Calculated properties

compound	space group	system	theory	remark	result
Si etch reaction in which OH⁻(aq) accompanied by N(CH₃)₄⁺(aq) cleaves the Si-Si bond of the model cluster SiH(SiH₃)(OH)-SiH₃	-	1 M pre-complexed etchant, +3 explicit H2O, associative route	LC-ωPBE-D3(BJ)/SMD//B3LYP-D4	this method missed its lab check	relative free energy of the product complex (PC) at 25 °C, with the sum of the isolated reactants set to zero -94.7 kJ/mol
Pca2₁ ZrO₂ with 6.25% La on cation sites, compensated by vacancies on 1.56% of O sites	-	Zr₃₀La₂O₆₃ SQS (one configuration), (001) film strained biaxially by -1%, collective polarization reversal, anions crossing the cation planes, Pbcm-mediated	HSE06 on r²SCAN+rVV10 geometries	-	calculated band gap Eg (at the transition state) 4.84 eV
(OH + H)/Si₀.₅Ge₀.₅(100) (Si–OH and Ge–H on each dimer, alternate sides of the row)	-	surface O atom (bonded to Si, and to W of the adsorbate; 0.1 Å below the adsorbate-free surface's top heavy atom) beside the adsorbed product of the step O-H* + WF6 → O-WF5* + HF, surface coverage 0.82 nm⁻²	r²SCAN on r²SCAN+rVV10 geometries	one random arrangement of the alloy; the product may have lower forms	Bader charge on O in the ground state -1.27 e
siloxane-terminated α-quartz SiO₂(0001), bare	-	etch step (*O)SiF3 + Cl2(g) → *OCl + SiClF3(g) (Cl2 breaking the last Si-O back bond; once the site has reacted with 3 HF), 1.44 nm² surface cell	r²SCAN+rVV10	-	ZPE correction to the activation energy from the adsorbed state -0.01 eV; vibrational zero-point correction to the saddle-point energy relative to the infinitely separated reactants 0.00 eV; vibrational zero-point correction to ΔE_ads of the unreacted molecule 0.01 eV; ΔE_ZPE (separated reactants → separated products) -0.02 eV
zinc-blende GaP	F-43m	Pd on Ga's site, charge 0, spin 3/2, about Td symmetry, nucleus: Ga with 4 P at 2.36 Å, 6.67 Å from the atom with the most spin, mean of 12 alike	DD-PBE0 on HSE06 geometries	the ground state is unsure; the isotropic part lacks core polarization	⁶⁹Ga isotropic hyperfine coupling -2.30 MHz; dipolar hyperfine coupling T(⁶⁹Ga) (A∥ = A_iso + 2T) -0.08 MHz
a 4-atom Al cluster on TiN(111), with a full layer of NH in the places of the next N	-	unreacted with the surface	RPBE	the same calculation in r2SCAN+rVV10 missed its lab check; rests on an intact structure that is metastable against reacting with the surface; an idealized termination	ΔE(upright or heaped − flat-lying) -0.75 eV
4H-SiC	P63mc	P on C's site next to Ti on Si's site, 4H polytype, charge 0, Cs but nearly C3v symmetry, atom: the defect's P, with 3 Si and 1 Ti as neighbours	HSE06 at r²SCAN's lattice	-	Einstein wavenumber ν̃_E in the stiffest direction with the remaining atoms held fixed 460 1/cm
diamond cubic silicon	-	complex formed by a substitutional gold dopant and a substitutional sulfur dopant (Au_Si–S_Si), charge 0, spin 1/2, about Cs symmetry, nucleus: Si with 4 Si at 2.32 to 2.36 Å, 3.83 Å from the atom with the most spin, mean of 2 alike	hybrid DFT (HSE06)	the isotropic part lacks core polarization	isotropic hyperfine interaction with the ²⁹Si nucleus -19.6 MHz; anisotropic part b of the silicon-29 hyperfine interaction (where A∥ = a + 2b) -2.45 MHz
(Al, Nb) co-doped BaZrO₃ perovskite (1 Al and 1 Nb on Zr sites per 8 f.u.)	-	lowest arrangement found, stress-free, space group Pm-3m	r²SCAN+rVV10	not checked against measurements	O character of the VBM 0.98; fractional contribution of niobium to the conduction band edge 0.48; fractional contribution of zirconium to the conduction band edge 0.41; fractional contribution of oxygen to the conduction band edge 0.08
a-Ga₂O₃	-	Ga atom (with a share of the trapped electrons; neighbours O at 1.89, 1.90 and 1.91 Å; nearest metal Ga at 2.43 Å; 1.56 Å from the defect) at an O vacancy (charge 0; the missing O was bonded to 3 Ga; nearest metals Ga at 1.4 Å, Ga at 1.6 Å, Ga at 2.3 Å, Ga at 3.1 Å and Ga at 3.6 Å)	HSE06 on r²SCAN geometries	such values missed their lab check; a learned potential made the glass	⁷¹Ga quadrupolar coupling constant C_Q 29.1 MHz; quadrupole asymmetry parameter η 0.64
amorphous Ga-Zn oxide (Ga:Zn = 5:1)	-	Zn atom (bonded to 4 O at 2.00 to 2.03 Å), defect-free, quenched sample 8	LAK on r²SCAN geometries	such values missed their lab check; a learned potential made the glass	⁶⁷Zn quadrupole coupling constant (C_Q) 23.1 MHz
amorphous phase of In-Ga-Zn-O with 1:4:1 cation stoichiometry	-	O atom (bonded to 3 Ga; 2.89 Å from the defect) at an O vacancy (charge +2; the missing O was bonded to 1 In, 2 Ga and 1 Zn; nearest metals Ga at 1.9 Å, Zn at 2.2 Å, In at 2.3 Å, Ga at 2.4 Å and Ga at 3.5 Å)	DFT (r2SCAN)	such values missed their lab check; a learned potential made the glass; includes a lasting rearrangement of the glass	C_Q(¹⁷O) 5.64 MHz; quadrupole asymmetry parameter η 0.33
polar orthorhombic (Pca21) HfO2 with Sc on 12.5% of the cation sites and compensating vacancies on 3.12% of the O sites	-	(111) film at -2% biaxial strain, one quasi-random Hf28Sc4O62 cell, lowest unconstrained path found for polarization reversal in 32 formula units	DFT (LDA)	not checked against measurements	ferroelectric switching energy barrier 22.3 meV per formula unit
sublimation 1/2 Zr2(C12H22N2Si2)2(NMe2)4(s) → ZrC16H34N4Si2(g)	-	crystal of discrete molecules packed in C2/c, 2 f.u. in the primitive cell	PBE0-D4//rev-vdW-DF2	the same calculation in rev-vdW-DF2 missed its lab check on differences between like compounds	sublimation energy excluding zero-point and thermal contributions 154.4 kJ/mol; ΔH_subl at 298 K (est., static energy less 2RT) 149.5 kJ/mol
titanium monosilicide (TiSi)	#62	zinc incorporated on the titanium sublattice (Zn_Ti)	PBEsol on r²SCAN geometries	not checked against measurements	solution energy of Zn relative to bulk Zn and bulk Ti 3.22 eV
hexagonal gallium(III) nitride	-	complex formed by tin incorporated on the gallium sublattice and a fluorine interstitial (Sn_Ga–Fᵢ), lowest-energy structure taken separately for each charge	DFT (r2SCAN)	not checked against measurements	defect relaxation volume for q = 0 14.3 Å3; formation energy sensitivity to equibiaxial tensile strain in the (001) plane for the defect with charge 0, ∂E_form/∂ε -279 meV/%; lowest slope of formation energy vs. tensile strain among defect orientations, uniaxial stress along [100], charge 0 -98 meV/%; strain derivative of the defect formation energy for uniaxial stress along [100] (tensile strain positive), charge state 0, maximum over defect orientations -86 meV/%
reaction SiH2Cl2* → SiH2Cl* + Cl* on Si-terminated CoSi2(111) precovered with 2.7 Me-amd per nm²	-	1.49 nm² cell, Me-amd: N,N'-dimethylacetamidinate	harmonic transition-state theory on optB88-vdW//rev-vdW-DF2	the same calculation in rev-vdW-DF2 missed its lab check on clean surfaces' barriers; the layer has a lower arrangement that the search missed; the barrier may be too low, as DFT didn't follow the whole path; any barrier to entering the layer is left out	log10(sr) at 300 °C, with sr the reactive sticking coefficient without blocking by the layer 0.0
BeO in the flat-layer P6_3/mmc-type hexagonal structure (planarity imposed), 16.7% of cation sites occupied by Zn	-	fully relaxed Be₄₀Zn₈O₄₈ supercell, one special quasi-random structure	HSE06 on r²SCAN+rVV10 geometries	not checked against measurements	energy relative to the wurtzite phase 235.3 meV per formula unit
zinc-blende GaAs	F-43m	O on As's site next to Se on As's site, charge +1, spin 1/2, about Cs symmetry, nucleus: Ga with 2 As at 2.46 Å and 1 Se at 2.58 Å, with the most spin	hybrid DFT (HSE06)	this charge is never the stable one	Voronoi spin population of the atom 0.417 electrons; Ns↑ − Ns↓ in the atom's PAW sphere 0.155 electrons; PAW-sphere p spin population of the atom 0.182 electrons; d-projected spin magnetization within the atom's PAW sphere -0.001 electrons
monoclinic zirconium dioxide	#14	complex formed by germanium incorporated on the zirconium sublattice and tantalum incorporated on the zirconium sublattice (Ge_Zr–Ta_Zr), q = 0, S = 1/2, approximately C1 symmetry	DD-PBE0 on HSE06 geometries	this charge is never the stable one	summed spin population Σρ(Ge) 0.48 electrons; summed spin population Σρ(O) 0.46 electrons; summed spin population Σρ(Ta) 0.01 electrons; summed spin population Σρ(Zr) 0.05 electrons
amorphous phase of In-Ga-Zn-O with 3:2:1 cation stoichiometry	-	O atom (neighbours Zn at 1.98 Å (which has 4 O), In at 2.11 Å (5 O), In at 2.24 Å (5 O), In at 2.26 Å (5 O); 2.55 Å from the defect) at an O vacancy holding one H (charge -1; as H on metal; the missing O was bonded to 1 In, 1 Ga and 2 Zn; nearest metals Ga at 1.8 Å, Zn at 2.1 Å, In at 2.4 Å, Zn at 2.7 Å and Ga at 3.2 Å)	HSE06 on r²SCAN geometries	such values missed their lab check; a learned potential made the glass; it may ionize in a larger cell; metals trap two of the electrons, and in HSE06 such forms are almost never as stable as charge +1	C_Q(¹⁷O) -2.62 MHz; quadrupole asymmetry parameter η 0.59
wurtzite aluminum nitride	#186	complex formed by gallium incorporated on the aluminum sublattice and silicon incorporated on the aluminum sublattice (Ga_Al–Si_Al), lowest-energy structure taken separately for each charge	hybrid DFT (HSE06)	not checked against measurements	minimum eigenvalue of the elastic dipole tensor P(q = +1), electron chemical potential at the VBM (positive for a defect that expands the host) -6.1 eV; intermediate principal value of the force dipole tensor (elastic dipole, positive for dilation of the crystal) in the +1 charge state, EF at the valence band top -5.8 eV; maximum eigenvalue of the elastic dipole tensor Pij for q = +1 and EF = E_VBM (positive = expansive) 4.8 eV
tin-doped AlP (F-43m) with a dopant concentration of 3.8×10²⁰ atoms/cm³ (1.56% of the aluminum replaced)	-	periodically repeated neutral dopants, lattice constants fixed at the undoped r2SCAN values, no SOC	HSE06 on r²SCAN geometries	not checked against measurements	Fermi energy measured from the bottom of the conduction band in the dopant-free host with as many added electrons and a uniform neutralizing background 0.245 eV
Ti substituting for Ta in amorphous Ir₄₅Ta₅₅	-	sample mean, one value per site	RPBE on r²SCAN geometries	not checked against measurements; a learned potential made the glass; only 2 sites gave a value	energy of substitution with Ti and Ta chemical potentials taken from the bulk elements -0.41 eV
m-hafnia	-	complex formed by lutetium incorporated on the hafnium sublattice and tantalum incorporated on the hafnium sublattice (Lu_Hf–Ta_Hf), charge -1, spin 1/2, about C1 symmetry, nucleus: Hf with 7 O at 2.06 to 2.25 Å, 3.43 Å from the atom with the most spin	PBEsol on HSE06 geometries	-	Voronoi spin population of the atom 0.020 electrons
gaseous LiBr	-	name: lithium bromide	binary-encounter-Bethe (BEB) theory on G0W0 levels//ωB97X-D3(BJ)	not checked against measurements	electron energy at which the ionization cross section peaks 49 eV
reaction Si2H6* + Cl* → SiH3SiH2* + HCl* on Ni-terminated δ-Ni2Si(100) (axes b < a < c) precovered with 5.7 Cl per nm²	-	surface cell area 1.05 nm²	optB88-vdW//rev-vdW-DF2	the same calculation in rev-vdW-DF2 missed its lab check on clean surfaces' barriers	transition-state destabilisation relative to the clean surface, both energies referenced to the gas (positive = less stable) 1.79 eV
hafnium orthosilicate (HfSiO₄)	#141	platinum incorporated on the silicon sublattice (Pt_Si)	DD-RSH-CAM	-	d_min(Pt–O), q = +2 1.80 angstrom; off-center distance of the Pt dopant, charge state +2 0.43 angstrom; d_min(Pt–O), q = +1 1.82 angstrom; off-center distance of the Pt dopant, charge state +1 0.02 angstrom; d_min(Pt–O), q = 0 1.84 angstrom; off-center distance of the Pt dopant, charge state 0 0.06 angstrom
Mg-substituted perovskite BaZrO₃ (1 Mg on Ba sites per 8 formula units)	-	stress-free, space group Amm2	r²SCAN+rVV10	not checked against measurements	largest deviation of O from its ideal lattice site 0.45 angstrom
a Si dangling bond (backed by two Si and one O) with added OH near the interface of HfSiO4 on Si(001)	-	0.6 Å into the Si from interface 2, the lower (001) face of Si against HfSiO4	hybrid DFT (HSE06)	one site in one model; the site was built around H, so may be tight; a lower structure may be missing; not checked against measurements	binding energy of OH at the defect relative to a free OH radical (positive if bound), same charge 0 before and after 4.85 eV; OH dissociation energy to the free OH radical, Fermi level at the valence-band edge of silicon 4.48 eV; binding energy (positive if bound) relative to a free OH radical, Fermi level at mid-gap of Si 4.85 eV; binding energy (positive if bound) relative to a free OH radical, Fermi level at the CBM of Si 4.85 eV
elementary step SiClN(CH₃)₂* → N(CH₃)₂* + SiCl* over Mo/Si-terminated MoSi₂(110) (tetragonal phase)	-	-	harmonic transition-state theory on rev-vdW-DF2	this method missed its lab check on barriers	log10 of the forward rate constant in s⁻¹ at 200 °C 4.6; log10 of the forward rate constant in s⁻¹ at 300 °C 6.2; log10 of the forward rate constant in s⁻¹ at 400 °C 7.3; 300 °C reverse rate constant per site at unit coverages, log10(k/s⁻¹) 7.2
gaseous La(vinyl)3	-	name: trivinyllanthanum	binary-encounter-Bethe (BEB) theory on Hartree-Fock orbitals with an ωB97M-V threshold	not checked against measurements	electron-impact total ionization cross section (TICS) at 10 eV 0.405 Å²; electron-impact total ionization cross section (TICS) at 12 eV 2.19 Å²; electron-impact total ionization cross section (TICS) at 15 eV 4.80 Å²; electron-impact total ionization cross section (TICS) at 20 eV 9.06 Å²; electron-impact total ionization cross section (TICS) at 30 eV 14.9 Å²; electron-impact total ionization cross section (TICS) at 50 eV 19.7 Å²